Si3N4 capped with SiO2, N atom (bonded to 3 Si at 1.68 to 1.75 Å; 2.7 Å from the defect's centre; 1.4 Å into the amorphous Si3N4 from the interface) at an N dangling bond (backed by two Si) with Se in place of the N (charge -2; 3.7 Å into the amorphous Si3N4 from the interface) in a stack by HSE06 ΔSCF (remark: atoms' shifts narrowly missed their lab check; one small model of the interface; atoms move off their sites) → core-level N 1s binding-energy shift (relative to the mean line inside the amorphous Si3N4 without the defect) -2.67 eV
clean monoclinic HfO2(001) surface, N atom (bonded to 2 H and N, and to Hf of the surface; donating an H bond to O; one of 2 alike) of intact adsorbed N2H4, areal coverage of 0.95 per square nanometer by r2SCAN ΔSCF on r2SCAN+rVV10 geometries (remark: not checked against measurements; the surface is metastable, as it has a lower form) → core-level N 1s binding-energy shift (relative to N bonded to 2 H and N in gaseous N2H4) 1.05 eV, initial-state part of the N 1s shift (relative to N bonded to 2 H and N in gaseous N2H4) 2.99 eV, final-state (screening) part of the N 1s shift (relative to N bonded to 2 H and N in gaseous N2H4) -1.94 eV